First-principles data

Ag3Pt (Pm-3m), (111) slab, d_slab = 6.9 Å by DFT-LDA => workfunction 5.17 eV
FeCl2 (iron(II) chloride) (R-3m), 2D slab, N = 3 layers by DFT-LDA => workfunction 5.35 eV
Ti2Ag (I4/mmm), (101) slab, d_slab = 11.4 Å by DFT (PBEsol) => workfunction 3.50 eV
AgSe, (110) surface slab, ~10 Å thick, outermost Se replaced by S by DFT (PBEsol) => workfunction 6.00 eV
Ru5Rh (C2/m), (100) slab, d_slab = 19.6 Å by r2SCAN meta-GGA => workfunction 5.17 eV
TaWO4, (100) surface slab, film thickness ca. 10 Å, Miller indices {110} in the underlying tetragonal lattice, S substitution at the outermost O positions by DFT (PBE) => workfunction 4.60 eV
TiTaO4 (I41md), (110) slab, d_slab = 7.1 Å by PW91 => workfunction 4.33 eV
L10 NiFe (P4/mmm), (110) surface, 5.2 Å film by r2SCAN meta-GGA => workfunction 4.66 eV
ScInNb2S4Se4 (Cm), sheet, 1 layer by vdW-DF-cx (remark: doubtful) => workfunction 5.47 eV
La2CoNi (R3m), (11-20) slab, d_slab = 4.0 Å by DFT (PBE) (remark: doubtful: the cell's symmetry or starting geometry may have kept it from a lower structure) => workfunction 2.87 eV
LiRuGa2, (110) film, about 11 Å thick, with Ge for the outermost Ga by DFT (PBEsol) => workfunction 4.33 eV
Ni2AuSn (Cmcm), (001) slab, d_slab = 4.3 Å by DFT (PBEsol) => workfunction 4.66 eV